- GaN in P63mc, recoiling N atom, wurtzite structure, bonded to 4 Ga, 192-atom cell at 0 K, kicked about 3° off [11-20], 38° from pointing at a bonded neighbour, on a line that passes 0.2 Å from the N atom 3.2 Å ahead, one trajectory after a recoil of 15.7 eV: r2SCAN molecular dynamics potential energy over the perfect crystal's (at 26.91 fs) 11.92 eV, potential energy over the perfect crystal's (at 38.41 fs) 11.00 eV, potential energy over the perfect crystal's (at 59.07 fs) 12.07 eV, potential energy over the perfect crystal's (at 88.78 fs) 12.36 eV, potential energy over the perfect crystal's (at 130.89 fs) 11.48 eV, potential energy over the perfect crystal's (at 195.81 fs) 11.47 eV
- InGaAs2, recoiling Ga atom, CuAu-ordered zinc blende structure, bonded to 4 As, 144-atom cell at 0 K, kicked along [0.33 -1 -0.5], 25° from pointing at a bonded neighbour, on a line that passes 1.0 Å from the As atom 2.3 Å ahead, one trajectory after a recoil of 11.9 eV: r2SCAN molecular dynamics potential energy over the perfect crystal's (at 57.13 fs) 5.31 eV, potential energy over the perfect crystal's (at 90.4 fs) 7.88 eV, potential energy over the perfect crystal's (at 131.74 fs) 9.31 eV, potential energy over the perfect crystal's (at 199.24 fs) 9.60 eV, potential energy over the perfect crystal's (at 290.06 fs) 6.11 eV, potential energy over the perfect crystal's (at 436.63 fs) 7.09 eV